Computed values

Zr₃Pt₂LiZn₃ [P6̄2m], fixed Zr₃Pt₂PdZn₃ cell / PBEsol / calculated band-gap energy: 0.0 eV
PdAu [P3̄m1] / WC / calculated band-gap energy: 0.0 eV
BaSb₂B₂O₇ [R32] / HSE06 / calculated band-gap energy: 3.6 eV
CaAgSn₃ [I4mm] / HSE06 / calculated band-gap energy: 0.0 eV
AuAl₄Si [P4/mmm] / r²SCAN / calculated band-gap energy: 0.0 eV
TiMo₂TaSi₄ [Pmm2] / vdW-DF2 / calculated band-gap energy: 0.0 eV
PtNi4 [I4/m], -1.5% uniaxial strain along [110] / HSE06 / calculated band-gap energy: 0.0 eV
MgScGaO₄ [Imma] / HISS / calculated band-gap energy: 5.8 eV